First-principles data

RPBE gives MnCo4Ni3 (space group P-4m2) (+1.6% biaxial strain in the (100) plane) a DOS near EF (about ±0.2 eV) of 1.078 states/eV per atom, a spin polarisation of the electronic states near the Fermi level of -45.35 % and a largest on-site spin moment of 2.962 Bohr magnetons.
PET-OMat-S (machine-learned potential) gives SiGe (space group Cm) an E_f of 0.02 eV per atom.
DFT-PBEsol gives Cs4SnTeS3 (space group R3m, #160) a length of lattice vector a of 9.884 angstrom, a unit-cell parameter c of 12.76 angstrom, a crystallographic density Dx of 4.033 g/cm^3 and a mean nearest-neighbor separation of 2.965 angstrom.
DFT-r2SCAN gives PdNiGeSi (space group Pm, #6) (at a pressure of 9 GPa) a length of lattice vector a of 5.394 angstrom, a b-axis lattice constant of 3.372 angstrom, a unit-cell parameter c of 11.75 angstrom, a crystallographic density Dx of 8.265 g/cm^3, a mean nearest-neighbor separation of 2.334 angstrom and a minimum distance from Ge to its nearest neighbors of 2.328 angstrom.
PBEsol+U predicts that Pb2SrTi3O9 (space group Amm2, #38) has a computed bandgap energy of 2.38 eV.
DFT-PBE gives CaMgZn4As4 (space group P2/m, #10) (sheared by +2.25% between the [100] and [010] axes) an elastic strain energy of 0.620 meV/atom and a shear stress component of 0.426 GPa.
DFT (LDA) gives Ge2N2O (space group Imm2, #44) a computed bandgap energy of 2.75 eV.
PBE+D3(BJ) predicts that CsKO (space group F-43m) has a volume per atom of 25.7 Å³ per atom.
DFT-PBEsol predicts that In4BrClI2 (space group Cm, #8) (at a pressure of 1 GPa) has a lowest zone-centre optic mode frequency (negative when imaginary) of 24.48 1/cm.
DFT (LDA) gives InLiO (space group P4/mmm, #123) a length of lattice vector a of 2.931 angstrom, a unit-cell parameter c of 4.423 angstrom, a crystallographic density Dx of 6.021 g/cm^3, a mean nearest-neighbor separation of 2.119 angstrom, a minimum distance from Li to its nearest neighbors of 2.072 angstrom and a maximum distance from Li to its first-shell neighbors of 2.072 angstrom.
DFT-PBE predicts that bcc Na has a DOS near EF (about ±0.2 eV) of 0.464 states/eV per atom, an average electron speed at the Fermi level of 10.64 10⁵ m/s, a VRH shear modulus G of 2.69 GPa, an aggregate Young's modulus Y (VRH) of 7.23 GPa, an elastic tensor component C11 of 8.50 GPa and an elastic tensor component C12 of 7.14 GPa. In the lab, Na (Im-3m) shows a shear modulus of 2.53 GPa, a Young's modulus of 6.8 GPa (bcc), a C11 of 7 GPa (single crystal, 300 K) and a C12 of 6.22 GPa (cubic, single crystal, 299 K).
HSE06@PBE gives Cd2HgS3 (space group Imm2, #44) (biaxial ε∥ = -2.25%, (001) plane) a computed minimum direct energy gap of 1.420 eV.
DFT (LDA) gives PdAs2O6 (space group P-31m, #162) a DOS near EF (about ±0.2 eV) of 0.460 states/eV per atom.
r2SCAN+rVV10 gives hcp Cu (biaxial ε∥ = -0.8%, (0001) plane) a DOS near EF (about ±0.2 eV) of 0.306 states/eV per atom, an average electron speed at the Fermi level of 10.52 10⁵ m/s, an elastic strain energy of 1.757 meV/atom and a mean in-plane stress σ∥ (positive = tensile) of -2.714 GPa.
DFT-PBE gives AgBaBi (space group P-6m2, #187) a lowest zone-centre optic mode frequency (negative when imaginary) of 37.34 1/cm.
DFT-PBEsol gives Mg2Cd3O5 (space group I-4m2, #119) an E_f of -1.67 eV per atom.